First-principles data

compound & symmetry & case & theory & result \\
\hline
rutile-type vanadium(II) fluoride & - & substitutional O impurity at the F site, under +0.5% of biaxial strain in the (001) plane, 1 in 16 & PW91 & net magnetic moment of the simulation cell (spin only) 23 μB; maximum local spin moment 2.716 μB \\
TiSi3O8 & Immm & - & DFT-PBEsol & unit-cell edge length a 5.516 Å; lattice constant b 6.027 Å; cell parameter along the c axis 6.134 Å; ρ 4.237 g cm⁻³; mean NN distance 1.787 Å; mean bond length at the Si site for 6-fold coordination 1.803 Å \\